Simulation summary

[r²SCAN] Hf2NiSi2 in P4/mbm, neutral Ni-on-Si antisite, 30-atom cell, from the pure elements: formation energy E_f = 0.73 eV
[r²SCAN] Hf1 N4 Zr3 in C2/m, carbon dopant on a nitrogen site (C_N) (next to 1 Hf and 5 Zr), dopant: C, 25%: D(E) averaged from about 0.4 eV below to about 0.4 eV above E_F = 0.276 states/eV per atom
[r2SCAN+D3(BJ)-ATM] Ge2 Si8 Ta1 W4 in I4/mmm, arsenic dopant on a germanium site (As_Ge), dopant: As, 25%: D(E) averaged from about 0.4 eV below to about 0.4 eV above E_F = 0.176 states/eV per atom
[TPSS] Mg5GaSn in P4/mmm, In substituting for Ga, 1 in 8 (remark: doubtful): D(E) averaged from about 0.4 eV below to about 0.4 eV above E_F = 0.287 states/eV per atom
[r²SCAN] Ca1 Pt5 Y4, (101) thin film, ~10 Å thick ({510} of the parent cubic lattice), outermost Pt replaced by Au: work function Φ = 3.60 eV
[BEEF-vdW] Ga4 N3 P1(11-20) surface in R3m, 8.3 Å thick layer: conduction band minimum below the vacuum level = 4.60 eV
[HSE06] Cs4BaCaCl4IBr3 in Amm2: calculated bandgap energy = 5.17 eV
[GGA-PBEsol] Cd1 O6 Sc2 Sn1 in R3, titanium dopant on a scandium site (Ti_Sc) (site 2 of 2), substituted fraction x = 1/8 (remark: doubtful): total magnetization of the cell = 0.481 μB, highest spin magnetic moment among all atomic sites = 0.268 μB
[WC] Pd1 Si1 Zr1 in Pnma, niobium dopant on a zirconium site (Nb_Zr), substituted fraction x = 1/8 (remark: doubtful: it includes the strain energy of another functional's geometry): ΔE_sub = 1.05 eV
[GGA-PBEsol] Pd2 Y3 in P4/mbm: softest optical mode frequency at q = 0 (negative if unstable) = 60.71 cm^-1
[PET-OMat-S (machine-learned potential)] Pb3Sn3SSe5 in P3m1, In substituting for Sn (site 2 of 3), 1 in 12: ΔE_sub = 0.11 eV
[GGA-PBEsol] Co2 O4 Rb5 in P-1, iridium dopant on a cobalt site (Ir_Co) (3-fold site), substituted fraction x = 1/8: ΔE_sub = 1.53 eV
[GGA-PBEsol] Ge1 Hf2 Nb3 Si2 V1 in Amm2: heat of formation = -0.54 eV per atom
[r²SCAN] Fe5PtPdNi3 in P4mm, (110) surface, 5.5 Å film: calculated bandgap energy = 0.00 eV
[r2SCAN+SOC] Ag2 La3 Zn1(110) surface in P4/mmm, 7.9 Å thick layer: work function Φ = 3.01 eV
[GGA-PBEsol] Cs5 Cu1 Sb2 in R-3m (remark: without LO-TO splitting): highest Γ-point phonon frequency = 239 cm^-1
[GGA-PBEsol] Cr3Si-type Nb3Al: average volume per atom = 17.0 Å³ per atom
[r²SCAN] Mg2 Ni1 Si1(11-20) surface in P63/mmc, 8.2 Å thick layer: work function Φ = 4.10 eV
[v2-sregTM] Ca1 Ga5 Sc4(110) surface in P4/mmm, 9.5 Å thick layer: D(E) averaged from about 0.2 eV below to about 0.2 eV above E_F = 0.609 states/eV per atom
[optB88-vdW] ScAlN2 in P3m1, (11-20) surface, 5.0 Å film: ionization potential (IP) = 4.28 eV
[GGA-PBEsol] MgRh5Zn4 in P4/mmm, (110) surface, 8.5 Å film (remark: doubtful): D(E) averaged from about 0.2 eV below to about 0.2 eV above E_F = 0.935 states/eV per atom
[LDA] AuNiBi in F-43m: D(E) averaged from about 0.4 eV below to about 0.4 eV above E_F = 0.491 states/eV per atom
[HSEsol] MnCoPd2Ni8 in P-1 (remark: doubtful: it includes the strain energy of another functional's geometry): ΔE_mix vs. C2/m CoPdNi4 and C2/m MnPdNi4 = -16.53 meV per atom
[HSE06] Ni2 Pt1 in C2/m: magnetization M = 0.80 μB/atom
[r2SCAN+D3(BJ)+SOC] Y2PtAl in P4/mmm, (110) surface, 12.5 Å film: work function Φ = 3.58 eV
[r²SCAN] Cd2 Hg1 Se3 in R3: cell parameter a = 7.535 Å, c lattice constant = 21.31 Å
[HISS] Au9 Sn2 W1 in P1, two dopants in close proximity (remark: doubtful: it includes the strain energy of another functional's geometry): pairwise interaction energy ΔE_int (positive = repulsive) = -1.906 eV
[AM05] Al8 Fe1 Ru3 Ti4 in P-43m: heat of formation = -0.51 eV per atom
[r²SCAN] F3 Fr1 Pb1 in R3c, gallium dopant on a lead site (Ga_Pb), substituted fraction x = 1/6: cell parameter a = 6.738 Å, c lattice constant = 16.50 Å, average bond length at the dopant site (6 nearest neighbors) = 2.103 Å, lattice volume change on a per-atom basis = -4.595 %
[r²SCAN] Ti6O in Cmmm, (010) surface, 4.1 Å film: D(E) averaged from about 0.2 eV below to about 0.2 eV above E_F = 1.425 states/eV per atom
[r2SCAN+D3(BJ)-ATM] C2 Ga2 Mo3 Ti1(11-20) surface in P3m1, 7.6 Å thick layer: work function Φ = 3.86 eV
[LDA] Al1 As4 Ga4 Sb1(11-20) surface in R3m, 6.1 Å thick layer (remark: doubtful: it includes the strain energy of another functional's geometry): surface energy = 0.80 J m-2